Calculated properties

Q: What does r2SCAN meta-GGA give for MgVRhIr in F-43m, #216?
A: The imaginary part of the dielectric constant due to interband transitions at 0.5 eV is 75, the imaginary part of the dielectric constant due to interband transitions at 0.75 eV is 42, the imaginary part of the dielectric constant due to interband transitions at 1 eV is 42, the imaginary part of the dielectric constant due to interband transitions at 1.25 eV is 35, the imaginary part of the dielectric constant due to interband transitions at 1.5 eV is 34 and the imaginary part of the dielectric constant due to interband transitions at 2 eV is 24.

Task: estimate the r2SCAN meta-GGA result for UNpMnFe in F-43m.
Answer: imaginary part of the dielectric constant due to interband transitions at 0.5 eV 75, imaginary part of the dielectric constant due to interband transitions at 0.75 eV 54, imaginary part of the dielectric constant due to interband transitions at 1 eV 41, imaginary part of the dielectric constant due to interband transitions at 1.25 eV 46, imaginary part of the dielectric constant due to interband transitions at 1.5 eV 55 and imaginary part of the dielectric constant due to interband transitions at 2 eV 47

Task: estimate the r2SCAN meta-GGA result for La2Ir5Si4 in Fmmm, #69.
Answer: imaginary part of the dielectric constant due to interband transitions at 0.5 eV 70, imaginary part of the dielectric constant due to interband transitions at 0.75 eV 23, imaginary part of the dielectric constant due to interband transitions at 1 eV 15, imaginary part of the dielectric constant due to interband transitions at 1.25 eV 13, imaginary part of the dielectric constant due to interband transitions at 1.5 eV 11 and imaginary part of the dielectric constant due to interband transitions at 2 eV 13

Q: What does r2SCAN meta-GGA give for Ba2Mg4InSi3 in P-4m2?
A: The imaginary part of the dielectric constant due to interband transitions at 0.5 eV is 12, the imaginary part of the dielectric constant due to interband transitions at 0.75 eV is 9.0, the imaginary part of the dielectric constant due to interband transitions at 1 eV is 11, the imaginary part of the dielectric constant due to interband transitions at 1.25 eV is 12, the imaginary part of the dielectric constant due to interband transitions at 1.5 eV is 10 and the imaginary part of the dielectric constant due to interband transitions at 2 eV is 12.

Q: What does r2SCAN meta-GGA give for NbRu3Al2 in P4/mmm, #123?
A: The imaginary part of the dielectric constant due to interband transitions at 0.5 eV is 18, the imaginary part of the dielectric constant due to interband transitions at 0.75 eV is 7.4, the imaginary part of the dielectric constant due to interband transitions at 1 eV is 8.4, the imaginary part of the dielectric constant due to interband transitions at 1.25 eV is 8.6, the imaginary part of the dielectric constant due to interband transitions at 1.5 eV is 14 and the imaginary part of the dielectric constant due to interband transitions at 2 eV is 23.

Task: estimate the r2SCAN meta-GGA result for Ti3Rh2Cu in P4/mmm, #123.
Answer: imaginary part of the dielectric constant due to interband transitions at 3 eV 15 and imaginary part of the dielectric constant due to interband transitions at 5 eV 12

Q: What does r2SCAN meta-GGA give for ZrMnRu2 in P4/mmm?
A: The imaginary part of the dielectric constant due to interband transitions at 3 eV is 23 and the imaginary part of the dielectric constant due to interband transitions at 5 eV is 13.

Q: What does r2SCAN meta-GGA give for LiSn in P2/m, #10?
A: The imaginary part of the dielectric constant due to interband transitions at 3 eV is 6.8 and the imaginary part of the dielectric constant due to interband transitions at 5 eV is 5.8.

Q: What does r2SCAN meta-GGA give for FeRh4Zn2In in P4/mmm, #123?
A: The imaginary part of the dielectric constant due to interband transitions at 0.5 eV is 29, the imaginary part of the dielectric constant due to interband transitions at 0.75 eV is 24, the imaginary part of the dielectric constant due to interband transitions at 1 eV is 25, the imaginary part of the dielectric constant due to interband transitions at 1.25 eV is 27, the imaginary part of the dielectric constant due to interband transitions at 1.5 eV is 25 and the imaginary part of the dielectric constant due to interband transitions at 2 eV is 24.

Q: What does r2SCAN meta-GGA give for Hf2Rh2In in P4/mbm?
A: The imaginary part of the dielectric constant due to interband transitions at 0.5 eV is 75, the imaginary part of the dielectric constant due to interband transitions at 0.75 eV is 50, the imaginary part of the dielectric constant due to interband transitions at 1 eV is 40, the imaginary part of the dielectric constant due to interband transitions at 1.25 eV is 33, the imaginary part of the dielectric constant due to interband transitions at 1.5 eV is 21 and the imaginary part of the dielectric constant due to interband transitions at 2 eV is 14.

Task: estimate the r2SCAN meta-GGA result for Ti2PdPt in P4/mmm, #123.
Answer: imaginary part of the dielectric constant due to interband transitions at 0.5 eV 50, imaginary part of the dielectric constant due to interband transitions at 0.75 eV 40, imaginary part of the dielectric constant due to interband transitions at 1 eV 43, imaginary part of the dielectric constant due to interband transitions at 1.25 eV 36, imaginary part of the dielectric constant due to interband transitions at 1.5 eV 31 and imaginary part of the dielectric constant due to interband transitions at 2 eV 17

Q: What does r2SCAN meta-GGA give for Sc6Rh2Ga in Immm?
A: The imaginary part of the dielectric constant due to interband transitions at 0.5 eV is 55, the imaginary part of the dielectric constant due to interband transitions at 0.75 eV is 48, the imaginary part of the dielectric constant due to interband transitions at 1 eV is 42, the imaginary part of the dielectric constant due to interband transitions at 1.25 eV is 33, the imaginary part of the dielectric constant due to interband transitions at 1.5 eV is 27 and the imaginary part of the dielectric constant due to interband transitions at 2 eV is 19.